First-principles data

When Mg substituting for Ir at the Σ3 (112)[1-10] symmetric tilt grain boundary in IrAl with the CsCl structure (Ir-site substitution at the site of greatest compression, GB area per solute 0.88 nm²) is calculated with DFT (r2SCAN) (remark: not checked against measurements), the segregation energy from a substitutional site in bulk IrAl (negative if bound) is -0.19 eV.